Calculated properties

Formula & System & Theory & Remark & Result \\
\hline
gas-phase dissociative electron attachment e⁻ + Hdmpd → CH3C(CH)CH3 + CH3CCH2⁻ & parent molecule: 2,4-dimethyl-1,3-pentadiene & ωB97M-V//ωB97X-D3(BJ) & not checked against measurements & E$_{th}$ (thermochemical, 0 K) 4.07 eV \\
clean TiN(100) surface & reaction Mo(MeCp)(CO)2(NO) → Mo(MeCp)(CO)2(NO)* (between the inhibitors; Mo(MeCp)(CO)2(NO) = dicarbonyl(methylcyclopentadienyl)(nitrosyl)molybdenum) at a full inhibitor layer of acetylacetone (enol) (bound by Hacac → C5H7O2* + ½ H2; 3.4 per nm²), less one molecule per cell,, 1.78 nm² periodic slab model & r2SCAN+rVV10 & not checked against measurements & energy of the adsorbed products relative to the separated reactants -2.00 eV \\
the reaction Rh(acac)(CO)2* → Rh(CH3C(O)CHC(CH2)O)(CO)2* + H* on Rh(111) precovered with 5.7 NH per nm² & 1.57 nm² cell, acac: acetylacetonate & RPBE//rev-vdW-DF2 & the barrier may be too high, as the path starts above the reactants' lowest state & reaction barrier measured from the adsorbed reactant 1.64 eV; transition-state energy relative to the gas-phase reactant 1.45 eV; ΔE$_a$,app (covered − clean), with gas-phase reference states 1.70 eV \\
polar orthorhombic (Pca21) Hf0.5Zr0.5O2 with Bi on 18.8% of the cation sites and compensating vacancies on 4.69% of the O sites & stress-free, one quasi-random Hf13Zr13Bi6O61 cell & r2SCAN+rVV10 & - & volume per cation 35.02 Å^3; d$_{polar}$, anion average, referenced to fluorite sites 0.284 Å \\
the gas-phase dissociation TiCp(NH2) → TiCp + NH2 & - & ωB97M-V//ωB97X-D3(BJ) & not checked against measurements; a ground state's spin is unsure & energy required to break the bond at T = 0 K 4.27 eV \\
an isolated pair of neutral Cu and Ir atoms & lowest electronic state found, head-on collision, by centre-of-mass energy & scalar-relativistic r2SCAN & not checked against measurements & r$_{min}$(E = 300 eV) 0.870 Å; r$_{min}$(E = 1000 eV) 0.655 Å; r$_{min}$(E = 3000 eV) 0.4823 Å \\
free-standing 2H-WSe$_2$ monolayer with In at the W site & - & dielectric-dependent range-separated hybrid r2SCAN & such values missed their lab check & E(-/2-) - E$_{VBM}$ 2.32 eV; E$_{CBM}$ - E(-/2-) 0.26 eV; (-1/-2) transition level referenced to vacuum -3.45 eV \\
bridged organosilica glass (SiCOH) with 25% CH$_2$ and 75% O bridges (simulated as Si$_{32}$C$_{16}$O$_{48}$H$_{32}$) & reaction Si-C + HF → Si-F + H-C of one molecule with one Si-C bond, 3 typical bonds, averaged & r2SCAN on r2SCAN+rVV10 geometries & barely checked against measurements; the glass is a bond-switching model; probably about 0.2 eV too low, to judge by coupled cluster on molecules & E(TS) − E(free molecule) − E(empty glass) 1.64 eV; ΔE‡ relative to the molecule's lowest minimum beside the bond 2.05 eV \\